According to evGW0@r2SCAN, Na₂Se₅ (space group C2/m, #12) (+1.5% shear, axes [001] and [010]) has a calculated band gap of 1.4 eV.
According to evGW@r2SCAN, Cu₂InTe₄Y (space group P2/m, #10) has an onset of strong absorption (10 per μm) of 1.591 eV, a reflectance at 589 nm of 37.74 %, a refractive index at 589 nm of 3.769, an extinction coefficient at 589 nm of 1.213, a refractive index at 193 nm of 1.524 and an extinction coefficient at 193 nm of 2.163.